Computed values

[HSE06] CsCdScSe3 (P2_1/m): calculated energy band gap = 2.7 eV